Calculated properties

1. tetragonal V7Ru (space group I4/mmm): optB86b-vdW+SOC computed band gap Eg 0.00 eV
2. cubic Cu3AsS4 (space group P-43m), biaxially strained by -1% in the (111) plane: HSE computed band gap Eg 0.00 eV; vs measured: unstrained Cu3AsS4 (phase not stated): band gap = 1.24 eV (298 K)
3. tetragonal Ca4V3O10 (space group I4/mmm): GGA-PBEsol computed band gap Eg 0.00 eV
4. orthorhombic NaAgIn2Se4 (space group Aem2): HSE computed band gap Eg 1.03 eV
5. NiZr4N5 (space group I4/m): HSE computed band gap Eg 0.00 eV
6. triclinic C24H20ClNO2S2 (space group P-1): rVV10 computed band gap Eg 0.79 eV
7. trigonal W5TiN6 (space group P3m1): HISS+SOC computed band gap Eg 0.00 eV
8. monoclinic ordered Ga0.5Al0.5N (space group Cm), biaxially strained by -2.4% in the (001) plane: HSE06@PBE computed band gap Eg 4.46 eV
9. SrCu2GeS4 (space group P3221): GGA-PBEsol computed band gap Eg 1.18 eV; vs measured: SrCu2GeS4 (trigonal): band gap = 2.8 eV
10. triclinic C6H10Br2HgN2S4 (space group P-1), pressurized to 6 GPa: DD-PBE0 computed band gap Eg 4.31 eV
11. NbS (space group P63/mmc), started as wurtzite: HSEsol computed band gap Eg 0.00 eV
12. tetragonal SrPd2CdAl (space group I-4m2): HSE computed band gap Eg 0.00 eV
13. monoclinic NiAgSn2 (space group P2_1/m), uniaxially strained by -3% along [010]: HSE computed band gap Eg 0.00 eV
14. rhombohedral LaPdCuZn (space group R3m), (0001) biaxial strain, ε∥ = -1.5%, ε⊥ = 0: HSE computed band gap Eg 0.00 eV
15. orthorhombic TaMnNi5Rh (space group Pmmm), uniaxially strained by +1.6% along [010]: GGA-PBEsol computed band gap Eg 0.00 eV
16. tetragonal Ca4ZnO5 (space group I4), biaxially strained by +1.5% in the (001) plane: N12-SX computed band gap Eg 4.66 eV